DFT results

crystal  space group  case  theory  result
tetragonal ordered In₀.₅Al₀.₅P  P4̄m2, #115  Ni interstitial defect  HSE06  distance from the Ni atom to its nearest neighbour, P (charge +1) 2.40 Å; distance from the Ni atom to its nearest neighbour, P (charge 0) 2.27 Å
cubic ordered Ga₀.₇₅Al₀.₂₅P  P4̄3m, #215  substitutional Ni impurity at the Ga site, alloy with ordered site occupancies  r2SCAN  distance from the Ni atom to its nearest neighbour, P (charge 0) 2.26 Å; displacement of the Ni atom from the lattice site (charge 0) 0.01 Å; distance from the Ni atom to its nearest neighbour, P (charge -1) 2.24 Å; displacement of the Ni atom from the lattice site (charge -1) 0.13 Å; distance from the Ni atom to its nearest neighbour, P (charge -2) 2.22 Å; displacement of the Ni atom from the lattice site (charge -2) 0.02 Å